## La3CoGa3Ge2 (space group No. 157), V(Ge)[0], 27-site supercell
r2SCAN results
mean outward displacement of first-shell atoms from the defect site: -0.017 angstrom
largest displacement of a host atom: 0.097 angstrom

## Ti4CoCu3 (space group No. 107)
EAM (force field) results
Voigt–Reuss–Hill shear modulus: 31.72 GPa
Young's modulus (Voigt–Reuss–Hill average): 86.97 GPa
C11: 196.5 GPa
C12: 31.15 GPa
C13: 105.3 GPa
C33: 137.6 GPa

## MgHg2SSe2 (space group No. 36), (010) surface plane, 3.6 Å slab
PBEsol results
surface energy γ: 0.3 J/m^2

## Sr3PbTe4 (space group No. 123)
PBEsol results
θD from elastic constants: 195.9 K

## Mg2RhAl4Ge2 (space group No. 12), Zn(Al), 1 out of 16
PBEsol results
electronic DOS in a window of about ±0.4 eV centered on the Fermi energy: 0.220 states/eV per atom

## Cs2PdTeO6 (space group No. 164)
SevenNet-0 (machine-learned potential) results
remark: without LO-TO splitting
highest Γ-point phonon frequency: 658 cm-1

## NpBr3 (neptunium tribromide) (space group No. 176), (0001) surface plane, 4.4 Å slab
r2SCAN results
highest spin magnetic moment among all atomic sites: 3.951 Bohr magnetons

## NaCa3Bi2H (space group No. 71), (010) surface plane, 9.4 Å slab
HISS+SOC results
ionization potential (IP): 2.9 eV